Computed values

Within DD-PBE0 on HSE06 geometries, Zr-site Ta next to Zr-site Y in monoclinic ZrO2 (P21/c, monoclinic) (charge -1, spin 1/2, about C1 symmetry, nucleus: Zr with 7 O at 2.01 to 2.31 Å, 3.93 Å from the atom with the most spin) (remark: not checked against measurements) is found to have a ⁹¹Zr nuclear quadrupole coupling constant (NQCC) of -28.2 MHz.
Within r²SCAN, interstitial Fe in Pb2ZrTiO6 (R3m) is found to have a minimum Fe–O interatomic distance in charge state +5 of 1.79 angstrom, a minimum Fe–O interatomic distance in charge state +4 of 1.80 angstrom, a minimum Fe–O interatomic distance in charge state +3 of 1.82 angstrom and a minimum Fe–O interatomic distance in charge state 0 of 1.97 angstrom.
Within r2SCAN+rVV10, the band of the symmetric N-H stretch of hydrogen-bonded NH2 bonded to Si (one mode per cell) at the reacting site after the step Ru(dmbd)(CO)3 → Ru(dmbd)(CO)2* + CO (dmbd = 2,3-dimethylbutadiene) on β-Si3N4(0001) covered with NH2 (6.0 nm⁻²) and NH (6.0 nm⁻²) (cell covering 1.5 square nanometres) (remark: the product may have lower forms) is found to have a mean length of the bonds involved in the stretch of 1.008 angstrom, an axial component of the bond's Cartesian interatomic force constant of 42.6 eV/Å² and a length of the H···N or H···O hydrogen bond of 2.15 angstrom.
Within r2SCAN-D4//ωB97X-D3(BJ), the gas-phase ion-pair formation e⁻ + VHEt3 → VEt3⁺ (rearranged) + H⁻ + e⁻ (remark: not checked against measurements) is found to have a thermodynamic threshold energy at 0 K of 7.65 eV.
An O atom (neighbours Ga at 1.80 Å (which has 4 O), Zn at 1.89 Å (4 O), In at 2.19 Å (6 O); 3.69 Å from the defect) at interstitial H (charge -1; as H on metal; nearest metals Zn at 1.7 Å, In at 1.8 Å, Ga at 2.8 Å, Ga at 2.9 Å and Ga at 3.4 Å) in amorphous In-Ga-Zn oxide (In:Ga:Zn = 1:4:1) was studied in LAK ΔSCF on r2SCAN geometries (remark: not checked against measurements; a learned potential made the glass; usually not the lowest form at this charge; without the cell's charged background, about 0.2 eV higher per unit of positive charge), where its core-electron binding energy shift ΔCEBE of O 1s from the O mean in the defect-free film equals -0.70 eV.
Within binary-encounter-Bethe (BEB) theory on G0W0 levels//ωB97X-D3(BJ), gaseous MoCl(CO)5 (name: pentacarbonylchloromolybdenum) (remark: not checked against measurements) is found to have a peak electron-impact total ionization cross section (TICS) of 24.1 Å² and an electron energy at the peak of the ionisation cross section of 82 eV.
A surface S atom (bonded to 2 H and Zn; donating an H bond to Br, donating an H bond to S; level with the adsorbate-free surface's top heavy atom) beside reacted HBr (split into Br (on Zn) and H (on S)) on zinc-blende ZnS(110) with as many H2S as top-layer Zn, one in three dissociated to SH and H (adsorption density 0.82 nm⁻²) was studied in r2SCAN ΔSCF on r2SCAN+rVV10 geometries (remark: its lab check passed, but had no case like this; the surface is metastable, as it has a lower form; other products may be lower), where its S 2p3/2 core ionization energy (relative to the vacuum level of the surface with no adsorbate, calibrated using one experimental peak) equals 168.38 eV, its ΔBE(S 2p3/2) vs. the substrate peak equals 2.01 eV, its initial-state contribution to the substrate-referenced sulfur 2p3/2 binding-energy shift equals 1.13 eV and its final-state component of the S 2p3/2 CLS (referenced to the substrate line) equals 0.88 eV.
nitrogen in-diffusion at the Si/Ti-terminated C54-TiSi2(131) surface (axes a < b < c, the most weakly bound atom of an adsorbed layer of 5.4 N atoms/nm² (4 per cell), with the others left on the surface, from its most stable site up to 2.15 Å deep to that 2.15 to 4.3 Å deep) was studied in RPBE on rescaled rev-vdW-DF2 geometries (remark: not checked against measurements; metastable, as a structure with a displaced host atom lies lower), where its overall energy barrier without zero-point correction equals 1.90 eV.
Mn on the Ni site at the coincidence interface between NiAl(110) and Ta-terminated TaN(0001) in the WC structure (area per solute 1.51 nm², supercell with 13:20 surface cells, rotation angle 16.1°, in-plane strains in TaN of 1.5% and -0.6%) was studied in PBEsol (remark: the same calculation in r2SCAN missed its lab check; an idealized interface, with no sites tried inside the TaN; the conductor would break within itself first), where its Rice-Wang change in work of separation per solute atom, solute on the NiAl fracture surface (negative if embrittling) equals 0.43 eV.
A Ga atom (bonded to 4 O; 3.49 Å from the defect) at interstitial H (charge -1; as H on metal; nearest metals Zn at 1.6 Å, Zn at 1.7 Å, Zn at 3.1 Å, Zn at 3.5 Å and Ga at 3.5 Å) in amorphous Ga-Zn oxide (Ga:Zn = 1:5) was studied in LAK on r2SCAN geometries (remark: such values missed their lab check; a learned potential made the glass; usually not the lowest form at this charge; includes a lasting rearrangement of the glass), where its ⁷¹Ga quadrupolar coupling constant C_Q equals -16.9 MHz.
layered hexagonal Al0.67Sc0.33N with its layers held flat and As on 8.33% of the anion sites (cell and ions relaxed to zero stress, single Al32Sc16N44As4 SQS cell) was studied in r2SCAN+rVV10 (remark: not checked against measurements), where its lattice parameter a equals 3.507 angstrom and its cell parameter c equals 4.391 angstrom.
Within r2SCAN on r2SCAN+rVV10 geometries, an N atom (in NH2; bonded to 2 H, and to Al of the surface) of the adsorbed product of the step NH3 → NH2* + H* (NH3 dissociates at a bond to H) on clean α-Al2O3(0001) (adsorption density 0.73 nm⁻²) (remark: the product may have lower forms) is found to have an atoms-in-molecules (AIM) charge on N in the ground state of -1.58 e, a q_Bader(N) with the core hole (hole charge included) of -1.35 e and a number of electrons gained by the adsorbate on core-hole formation from Bader analysis, which overestimates the charge transfer of 0.14.
Within r²SCAN, interstitial H next to interstitial H in zinc-blende InP (F-43m) (charge 0, D2d symmetry, atom: one of the defect's two H, with 1 H as neighbours) is found to have a largest principal self-force constant with all other atoms frozen of 32.7 eV/Å², a middle eigenvalue of the on-site force-constant matrix with all other atoms held fixed of 1.55 eV/Å², a smallest eigenvalue of the on-site force-constant matrix with all other atoms held fixed of 0.33 eV/Å² and a ΔZPE (H − D, harmonic approximation) of 56 meV.
Within RPBE//r2SCAN+rVV10, the reaction SiH2(NEt2)2 → SiH2(NEt2)* + NEt2* (dissociative adsorption) on clean α-quartz SiO2(0001) with its dangling bonds closed by Si-O-Si linkages (calculated in a cell of 1.44 square nanometers) (remark: r2SCAN+rVV10 missed its lab check on barriers; another bond may react more easily; may be largely strain; the saddle may be that of another motion) is found to have a reverse activation energy of 0.03 eV.
yttrium and vanadium co-doped tetragonal-phase HfO2 (P42/nmc), at 6.25% and 6.25% of cation sites, respectively (cell and ions relaxed to zero stress, single Hf28Y2V2O64 SQS cell) was studied in r2SCAN+rVV10 (remark: the tetragonal cell is distorted, and is tetragonal only on average), where its mean q_B(Y) equals 2.26 e, its mean q_B(Hf) equals 2.74 e, its mean q_B(V) equals 2.32 e and its mean q_B(O) equals -1.34 e.
Within PBEsol, an anatase cell of 16 TiO2 units with 2 In and 1 Mo occupying Ti positions (energetically preferred among sampled configurations, mechanically free, C2 structure, axes a ≤ b of the anatase parent cell) (remark: not checked against measurements) is found to have a lattice parameter a of 3.798 angstrom, a lattice constant b of 3.798 angstrom, a unit-cell edge length c of 9.829 angstrom, a volume per f.u. of 35.44 Å³ and a max. cell-angle deviation from 90° of 0.1 degrees.